Simulation summary

With DFT (PBE), we obtain for hexagonal HfVB2 (space group No. 194) a net moment of 0.00 μB per atom.
With PW91, we obtain for FeCo2 (space group C2/m) (+3% biaxial strain in the (001) plane) a net moment of 1.96 μB per atom.
Calculations on trigonal PtReSe4 (space group No. 156) (at 4.5 GPa) with r²SCAN+rVV10 yield a net moment of 0.17 μB per atom.
With DFT (PBEsol), we obtain for tetragonal NbMnN (space group No. 119) a net moment of 0.90 μB per atom.
Calculations on rhombohedral LaSbFe2O6 (space group No. 155) with SCAN yield a net moment of 0.89 μB per atom.
With PBE+U, we obtain for orthorhombic Na3Tl2CoO4 (space group No. 31) a net moment of 0.40 μB per atom.
Calculations on CdCl2-type NiCl2 (space group No. 166) with hybrid DFT (HSE06) yield a net moment of 0.67 μB per atom.
Calculations on orthorhombic La4Mn3NiSi4 (space group No. 25) with PW91 yield a net moment of 0.29 μB per atom.
Calculations on rhombohedral Mn2Te3 (space group No. 148) with revTPSS yield a net moment of 0.00 μB per atom.
Calculations on cubic CoZrF6 (+2% biaxial strain in the (110) plane) with DFT (r2SCAN) yield a net moment of 0.38 μB per atom.
With DFT (PBEsol), we obtain for tetragonal Pb2FeNbO6 (space group No. 123) (-1.5% biaxial strain in the (100) plane) a net moment of 0.31 μB per atom.
With DFT (PBEsol), we obtain for K2NaFeF6 double perovskite (on the lattice of Rb2NaFeF6) a net moment of 0.50 μB per atom.
Calculations on NdGaGe (space group P-6m2) with DFT (PBEsol) (remark: not the ground state) yield a net moment of 1.29 μB per atom.
Calculations on cubic perovskite SrCrO3 with r²SCAN+rVV10 yield a net moment of 0.00 μB per atom.
Calculations on orthorhombic MnFeCoNi5 (space group No. 47) with DFT (PBE) yield a net moment of 1.30 μB per atom.
Calculations on Co2Ge (space group Pnma) (+2% biaxial strain in the (010) plane) with DFT (PBE) yield a net moment of 0.31 μB per atom.